orthorhombic LuRu2RhB2 [No. 65]
functional: HSE
DOS within ~0.2 eV of E_F: 0.292 states/eV per atom

orthorhombic Nb4Mo3Pt [No. 47]
functional: optB86b-vdW
DOS within ~0.2 eV of E_F: 0.741 states/eV per atom

trigonal HgCd2SSe2 [No. 156]
functional: GGA-PBEsol
DOS within ~0.2 eV of E_F: 0.385 states/eV per atom

rock-salt ScSe [No. 225], -2% biaxial strain parallel to (001)
functional: WC
DOS within ~0.2 eV of E_F: 0.598 states/eV per atom
⟨v_F⟩: 6.560 10⁵ m/s

CuAg4In3 [P-6m2], on the lattice of AuAg4In3
functional: GGA-PBEsol
remark: doubtful
DOS within ~0.2 eV of E_F: 0.379 states/eV per atom

trigonal LaPt2CuSi2 [No. 164]
functional: r²SCAN
DOS within ~0.2 eV of E_F: 0.483 states/eV per atom
direction-averaged ω_p: 5.548 eV
ab-plane unscreened plasma frequency: 6.348 eV
Drude plasma energy ħω_p along the c axis: 3.426 eV
direction-averaged ρλ: 11.23 10⁻¹⁶ Ω m²
product of resistivity and electron mean free path in the ab plane: 9.159 10⁻¹⁶ Ω m²

ZrNiAuAl [P-3m1]
functional: HSE12s+SOC
DOS within ~0.2 eV of E_F: 0.408 states/eV per atom

ZrGaAl2 [I4/mmm]
functional: LDA+SOC
DOS within ~0.2 eV of E_F: 0.312 states/eV per atom
⟨v_F⟩: 6.623 10⁵ m/s

PtAu5 [Cmmm], -3.6% biaxial strain in the (100) plane
functional: GGA-PBEsol
DOS within ~0.2 eV of E_F: 0.275 states/eV per atom
total energy per atom referenced to zero strain: 25.57 meV per atom
⟨σ_∥⟩ (tension positive): -7.944 GPa

rhombohedral CuPbF6 [No. 148]
functional: DFT-LDA
DOS within ~0.2 eV of E_F: 0.331 states/eV per atom
spin polarization P close to the Fermi level: -99.84 %
highest spin moment of any atom: 0.703 μ_B

cubic YMgAl4 [No. 216]
functional: r2SCAN+D3(BJ)
DOS within ~0.2 eV of E_F: 0.635 states/eV per atom

NiSnTe2 [R-3m]
functional: rSCAN
DOS within ~0.2 eV of E_F: 0.665 states/eV per atom
⟨v_F⟩: 6.800 10⁵ m/s

tetragonal ScNbMoGa [No. 99]
functional: GGA-PBEsol
DOS within ~0.2 eV of E_F: 0.690 states/eV per atom
⟨v_F⟩: 3.114 10⁵ m/s
G_H: 54.71 GPa
polycrystalline Young's modulus (Hill): 144.3 GPa
second-order elastic constant C11: 221.6 GPa
second-order elastic constant C12: 119.2 GPa

cubic CuHf3N4 [No. 221]
functional: OFR2
DOS within ~0.2 eV of E_F: 0.284 states/eV per atom

rhombohedral TiVMo2O6 [No. 146], +2.4% biaxial strain parallel to (0001)
functional: DFT-LDA
remark: doubtful
DOS within ~0.2 eV of E_F: 0.728 states/eV per atom
spin polarization P close to the Fermi level: -8.53 %
highest spin moment of any atom: 1.056 μ_B

monoclinic V3Ru2Ir [No. 12]
functional: HSE
DOS within ~0.2 eV of E_F: 0.747 states/eV per atom

hexagonal ScAuGe [No. 186], uniaxial strain ε = +0.5% along [11-20]
functional: MS-PBEl
DOS within ~0.2 eV of E_F: 0.308 states/eV per atom

tetragonal ZnNi4AlP [No. 123]
functional: rVV10
DOS within ~0.2 eV of E_F: 0.711 states/eV per atom

tetragonal MnGaGe [No. 129]
functional: DFT-LDA
DOS within ~0.2 eV of E_F: 0.649 states/eV per atom
spin polarization P close to the Fermi level: -16.33 %
highest spin moment of any atom: 2.162 μ_B
measured: ordered moment = 1.66 μB (Cu2Sb type, for Mn, M(I) site)

tetragonal HfTaAu [No. 129]
functional: vdW-DF3-opt1
DOS within ~0.2 eV of E_F: 0.789 states/eV per atom

tetragonal Mg3Sc2Os [No. 123]
functional: HSE
DOS within ~0.2 eV of E_F: 0.323 states/eV per atom

trigonal Sb2AlP2As [No. 164]
functional: SG4
remark: doubtful: the k-mesh, or the interpolation on it, may be too coarse
DOS within ~0.2 eV of E_F: 0.380 states/eV per atom

Ag2ZnIn [I-4m2]
functional: r²SCAN
DOS within ~0.2 eV of E_F: 0.290 states/eV per atom
⟨v_F⟩: 10.09 10⁵ m/s
direction-averaged ω_p: 7.333 eV
ab-plane unscreened plasma frequency: 7.751 eV
Drude plasma energy ħω_p along the c axis: 6.418 eV
direction-averaged ρλ: 11.15 10⁻¹⁶ Ω m²

rhombohedral CaCu4P2 [No. 166], keeping the CaCu4As2 lattice
functional: GGA-PBEsol
DOS within ~0.2 eV of E_F: 0.188 states/eV per atom